Mo(110) with no preadsorbed species, band of the symmetric Mo-C stretch of CH3 bonded to three Mo (one mode per cell) at the reacting site after the step InMe3 → InMe2* + Me*, 1.1 nm² cell
functional: rev-vdW-DF2
remark: the product may have lower forms
mean length of the bonds involved in the stretch: 2.333 angstrom

bare monoclinic-phase HfO2 (001) substrate, N atom (bonded to H and 2 C, and to Hf of the surface) of intact adsorbed HNMe2, coverage 0.95 per nm²
functional: PBEsol ΔSCF on r²SCAN+rVV10 geometries
remark: its lab check passed, but had no case like this; the surface is metastable, as it has a lower form
N 1s BE (vs. E_vac of the adsorbate-free surface, one-point calibration to experiment): 405.91 eV

the reaction Co(CO)4* → Co(CO)3* + CO* on Al/Co-terminated CoAl(110) precovered with 2.2 CH3CH(CH2)CH3 per nm², 0.91 nm² cell
functional: optB88-vdW//rev-vdW-DF2
remark: the same calculation in rev-vdW-DF2 missed its lab check on clean surfaces' barriers
apparent activation energy relative to the gas-phase reactant: -4.09 eV

single Cu adatom on the Pt(100) surface
functional: RPBE
remark: the same calculation in r2SCAN+rVV10 missed its lab check on metal adatoms
atomic adsorption energy with respect to the isolated atom (negative means binding): -3.320 eV

Zn-doped InSb (F-43m, 9.0×10²⁰ cm⁻³, 6.25% of In sites substituted), periodic array of neutral dopants, at the undoped r2SCAN+rVV10 lattice, no spin-orbit coupling
functional: TASK on r²SCAN geometries
remark: the same calculation in HSE06 missed its lab check
upward shift of the absorption onset energy: 0.626 eV
m*h,opt: 0.389 mₑ
ħω_p: 1.79 eV

amorphous In-Ga oxide (In:Ga = 1:2), mean spectrum of 8 random O atoms, defect-free, quenched sample 3, 1 eV broadening, energy scale calibrated to ZnO's measured peak
functional: LAK with a full core hole on r²SCAN geometries
remark: not checked against measurements; a learned potential made the glass
X-ray absorption cross-section σ at O K-edge peak 1 of 2: 0.85 Mb
oxygen K-edge photoabsorption cross section at peak 2 of 2: 0.79 Mb

the gas-phase ligand exchange Ti(N(CH3)2)2Cl2 + Al(CH3)3 → Ti(N(CH3)2)(CH3)Cl2 + Al(N(CH3)2)(CH3)2
functional: PBE0-D3(BJ)//ωB97X-D3(BJ)
remark: not checked against measurements; the saddle lies below the separated products
activation enthalpy ΔH‡ at 298 K for the singlet pathway from isolated reactants: 3.9 kJ/mol

elementary step SiH4* → SiH3* + H* on the Si termination of TaSi2(10-12) at 7.9 nm⁻² Br precoverage, 1.53 nm² cell
functional: rev-vdW-DF2
remark: this method missed its lab check on clean surfaces' barriers; the surface itself rearranges; an adsorbed state may be short-lived; the layer has a lower arrangement that the search missed; the layer rearranges into a higher form than its reference, and a lower one may exist; may include a further rebuilding of the surface; getting through the layer probably has a higher barrier
activation barrier for the back reaction starting from separately adsorbed products: 0.61 eV

surface SiH3N(CH3)2 splitting into N(CH3)2 and SiH3, all adsorbed, on Ni/Si-terminated NiSi(111) precovered with 1.9 acac per nm², 1.54 nm² cell, acac: acetylacetonate
functional: RPBE//rev-vdW-DF2
remark: an adsorbed state may be short-lived; no saddle, and the path may rise further; the reactant is unbound in this method, so this means little
forward barrier on the proposed reaction coordinate, measured from the adsorbed reactant: 0.68 eV

3C-SiC in #216, carbon on the silicon site adjacent to boron incorporated on the silicon sublattice, 3C polytype, charge 0, Cs symmetry, atom: the defect's B, with 3 C as neighbours
functional: DFT-r2SCAN
ωE (stiffest axis, all other atoms clamped): 741 cm^-1
Einstein-oscillator wavenumber ν̃_E for one atom vibrating along its second-stiffest axis in an otherwise rigid lattice: 735 cm^-1
single-atom vibrational frequency in the softest direction with all other atoms frozen: 531 cm^-1

a single Zr adatom on bare wurtzite ZnO(10-10)
functional: rev-vdW-DF2
remark: the same calculation in r2SCAN+rVV10 missed its lab check on barriers; the adatom is metastable, as it's lower once it enters or rearranges the surface; it may sink or react before it hops; assumes that the spin changes freely along the path
Ed (hopping, easiest direction): 1.518 eV

N2H4 adsorbed on Cl-terminated Ge(100)-(2×1) with one Cl per dimer atom, coverage 0.78 per nm², intact
functional: rev-vdW-DF2//r²SCAN+rVV10
remark: not checked against measurements
adsorption energy (negative if bound): -0.66 eV